DFT results

vapor-phase oxidative addition (OA) step Co(CO)2(NO) + Si2H6 → Co(SiH3)2(CO)2(NO) by r²SCAN-D4//ωB97X-D3(BJ) (remark: the same calculation in ωB97M-V missed its lab check on activation energies; spin-contaminated) → TS enthalpy at 298 K relative to separated reactants (singlet pathway, step 1 of 2) -31.8 kJ/mol
gas-phase dissociation HfCl4(py)⁺ → HfCl3(py) + Cl⁺, py: pyridine by ωB97M-V//ωB97X-D3(BJ) (remark: not checked against measurements) → energy change on dissociation at 0 K 8.24 eV
hexagonal MoTe2 (2H, P63/mmc) with 6.25% P occupancy of the Te site (1.6×10²¹ P atoms/cm³), layered bulk, periodic dopants (q = 0), undoped r2SCAN+rVV10 cell, w/o SOC by LAK on r²SCAN+rVV10 geometries (remark: not checked against measurements; its carriers are neither clearly free nor bound; the valence band edge is ill-defined) → calculated ⟨E⟩ − E_v of the impurity band in the bandgap 0.14 eV, calculated bottom of the impurity band in the band gap, measured from the valence band maximum -0.23 eV, calculated energy above the VBM of the top of the impurity band in the bandgap 0.62 eV, occupied fraction of the impurity-derived gap states 50 %, percentage phosphorus character of the dopant-induced band in the gap 13 %, projection of the in-gap impurity band onto the atoms adjacent to P 47 %
melt-quenched amorphous InGaZnO4 (quench rate 3 K/ps), O atom (bonded to 2 In and 1 Zn; 3.86 Å from the defect) at an O vacancy holding one H (charge -1; as H on metal; the missing O was bonded to 2 Ga and 1 Zn; nearest metals Ga at 1.6 Å, Zn at 1.7 Å, Ga at 2.1 Å, Ga at 3.1 Å and Zn at 3.5 Å) by r²SCAN (remark: not checked against measurements; a learned potential made the glass; it may ionize in a larger cell; metals trap two of the electrons, and in HSE06 such forms are almost never as stable as charge +1; without the cell's charged background, about 0.2 eV higher per unit of positive charge; with the core hole its sign may differ) → initial-state chemical shift of the O 1s binding energy from its mean in the defect-free film -0.38 eV, initial-state O 1s core-level binding energy shift relative to the same atom in the defect-free structure -0.02 eV
hexagonal GeO2, boron atom occupying an oxygen lattice site by DD-RSH-CAM (remark: a charge may not be stable; a further charge may be stable) → lowest stable defect charge state -3 e
HNMe2 adsorbed on Ru(0001), with a full layer of H in fcc hollows, coverage 0.99 per nm², intact by r²SCAN+rVV10 → net Bader charge of the adsorbate 0.13 e, adsorption-induced work function change -0.98 eV
the gas-phase dissociative ionization e⁻ + BH2(OEt) → BH2 + OEt⁺ (rearranged) + 2 e⁻ by r²SCAN-D4//ωB97X-D3(BJ) (remark: not checked against measurements) → thermodynamic threshold (T = 0 K) 12.10 eV
free-standing (101) slab of polar orthorhombic (Pca21) ZrO2 with 8 cation layers, ε_biaxial = +1.5%, bare slab, polar axis ∥ [001] by r²SCAN+rVV10 (remark: not checked against measurements; it may have no barrier to the lower form; only metastable) → average net cation charge from Bader analysis in cation layer 7, counted from the face with positive bound charge 2.66 e, average net cation charge from Bader analysis in cation layer 8, counted from the face with positive bound charge 2.60 e